TaMoCN(11-20) surface (No. 156), 7.3 Å slab; GGA-PBEsol; surface energy γ: 3.01 J m-2
MoCoNiSi3(11-20) surface (No. 160), 7.5 Å slab; PET-OMat-S (machine-learned potential); surface energy γ: 1.79 J m-2
CuH (P63mc), (10-10) surface, 12.2 Å film; PBE+D3 (remark: doubtful: it includes the strain energy of another functional's geometry); surface energy γ: 1.06 J m-2
IrPt3(110) surface (No. 123), 4.0 Å slab; PET-OMat-S (machine-learned potential); surface energy γ: 2.01 J m-2
HfLiGa(11-20) surface (No. 187), 4.4 Å slab; GGA-PBEsol (remark: doubtful: it includes the strain energy of another functional's geometry); surface energy γ: 1.37 J m-2
MgAl2(10-11) surface (No. 164), 5.1 Å slab; PET-MAD-S 1.6 (machine-learned potential); surface energy γ: 0.72 J m-2
PdTe2(001) surface (No. 205), 13.5 Å slab; GGA-PBE; surface energy γ: 0.23 J m-2
thortveitite-type Cd2As2O7(110) surface (No. 12), 16.4 Å slab; SevenNet-0 (machine-learned potential); surface energy γ: 0.39 J m-2
cubic GaP(110) surface, 15.4 Å slab; GGA-PBEsol; surface energy γ: 0.89 J m-2 [lab value: surface energy = 1.9 J/m² (zinc-blende, (110) face)]
PtCdAl2(10-10) surface (No. 164), 3.6 Å slab; PET-OMAD-S (machine-learned potential); surface energy γ: 1.09 J m-2
In2GaP3(11-20) surface (No. 156), 6.1 Å slab; GGA-PBEsol; surface energy γ: 0.74 J m-2
antifluorite Mg2Ge(111) surface, 3.7 Å slab; PET-MAD-S 1.6+D3(BJ) (machine-learned potential); surface energy γ: 0.82 J m-2
Mg3ZnS4(11-20) surface (No. 166), 7.3 Å slab; GGA-PBEsol; surface energy γ: 0.83 J m-2
InScZnO4(11-20) surface (No. 160), 6.8 Å slab; GGA-PBEsol; surface energy γ: 1.10 J m-2
KAgBr2(10-10) surface (No. 164), 3.7 Å slab; GGA-PBEsol; surface energy γ: 0.15 J m-2
PdBiSb (P-1), (001) surface, 6.3 Å film; PET-OMat-S (machine-learned potential); surface energy γ: 0.25 J m-2
MgCd3Te4(11-20) surface (No. 160), 6.9 Å slab; GGA-PBEsol; surface energy γ: 0.31 J m-2
Mg5Pb(10-10) surface (No. 189), 19.3 Å slab; PET-MAD-S 1.6 (machine-learned potential); surface energy γ: 0.77 J m-2
Bi2O2Se(101) surface (No. 139), 11.2 Å slab; DFT-LDA (remark: doubtful: it includes the strain energy of another functional's geometry); surface energy γ: 0.62 J m-2
Ta2O5 (Cmmm), (110) surface, 7.3 Å film; RPBE (remark: doubtful: it includes the strain energy of another functional's geometry); surface energy γ: 0.38 J m-2
KYS2(11-20) surface (No. 166), 8.1 Å slab; GGA-PBEsol (remark: doubtful: it includes the strain energy of another functional's geometry); surface energy γ: 0.70 J m-2
Li3Al2(0001) surface (No. 166), 9.4 Å slab; PBE+D3(BJ) (remark: doubtful: it includes the strain energy of another functional's geometry); surface energy γ: 2.14 J m-2
C14 ZrAl2(10-10) surface, 9.2 Å slab; MS2 (remark: doubtful: it includes the strain energy of another functional's geometry); surface energy γ: 1.84 J m-2
GeO2 (I41/amd), (001) surface, 6.8 Å film; PET-OMat-S (machine-learned potential); surface energy γ: 1.68 J m-2
CoCuAl2 (P4/mmm), (110) surface, 10.1 Å film; GGA-PBEsol; surface energy γ: 1.78 J m-2
Mg3Au (P63/mmc), (0001) surface, 17.1 Å film; EAM (force field); surface energy γ: 0.31 J m-2
η-AuSn4 (Ccce), (001) surface, 6.7 Å film; rev-vdW-DF2 (remark: doubtful: it includes the strain energy of another functional's geometry); surface energy γ: 0.60 J m-2
AgHF2 (R-3m), (11-20) surface, 5.6 Å film; GGA-PBEsol; surface energy γ: 0.20 J m-2
CuSe2(010) surface (No. 58), 12.5 Å slab; r²SCAN (remark: doubtful: it includes the strain energy of another functional's geometry); surface energy γ: 0.28 J m-2
YTaC2(11-20) surface (No. 166), 9.7 Å slab; GGA-PBE (remark: doubtful: it includes the strain energy of another functional's geometry); surface energy γ: 2.38 J m-2
bcc Fe(001) surface, 5.7 Å slab; EAM (force field); surface energy γ: 1.69 J m-2 [lab value: Fe (δ, Im-3m): mean surface energy = 2.22 J/m² (high temperature, near melting point)]
MnFeNi2(110) surface (No. 47), 8.0 Å slab; SevenNet-0 (machine-learned potential) (remark: not the ground state); surface energy γ: 1.45 J m-2